Calculations on substitutional germanium on the gallium site in MnAu2Ga (Fm-3m, cubic) (1 out of 8) with PBEsol yield a N(E) within ~0.4 eV of E_F of 0.403 states/eV per atom, a spin polarization near the Fermi level of -19.10 % and a largest single-site spin moment (m_max) of 3.868 μB.

Calculations on substitutional gold on the platinum site (10-fold site) in Pt3Si (Pnma, orthorhombic) (4.17% Au doping) with BLYP yield a N(E) within ~0.4 eV of E_F of 0.322 states/eV per atom.

Calculations on substitutional zirconium on the tantalum site (site 1 of 2) in Ta4SnC2As (P-6m2, hexagonal) (1 out of 16) with PBEsol yield a N(E) within ~0.4 eV of E_F of 0.399 states/eV per atom.

Calculations on Ti6Bi2N (P-3m1, trigonal) with PBEsol yield a N(E) within ~0.4 eV of E_F of 1.058 states/eV per atom.

With LDA, we obtain for substitutional tin on the aluminum site (6-fold site) in Y3Ag2Al7 (C2/m, monoclinic) (1 out of 21) a N(E) within ~0.4 eV of E_F of 0.348 states/eV per atom.

Calculations on Ge substituting for Ti in D019 Ti3In (P63/mmc) (1 in 18) with r2SCAN yield a N(E) within ~0.4 eV of E_F of 1.107 states/eV per atom.

Calculations on Ga4AlBN4Sb2 (Cm, monoclinic) with vdW-DF3-opt2 yield a N(E) within ~0.4 eV of E_F of 0.161 states/eV per atom.

Calculations on a neutral tungsten-on-sulfur antisite in TaW3S2Se6 (Pmm2, orthorhombic) (24-atom host supercell) with HSE06 yield a N(E) within ~0.4 eV of E_F of 0.033 states/eV per atom.